Simulation summary

formula, case, theory, remark, lower limit of log10 of the uptake-rate ratio Cu(111)/SiO2 at 350 °C
clean copper (111) versus OH-terminated amorphous SiO2 (4.1 OH/nm²), "initial uptake of bis(tert-butylimido)bis(dimethylamido)molybdenum with no inhibitor, partial pressure of the precursor: 10 Pa", transition-state theory on r2SCAN+rVV10 (no better than guessing on published processes), "this method missed its lab check on sticking probabilities; first steps on ideal surfaces, not a film's selectivity; one patch of a glass that a learned potential made; the limits are for a further step that takes 1 s or no time; the slab has a lower form; this approach missed its lab check on selectivity; uptake on SiO2 may be too high", -1.3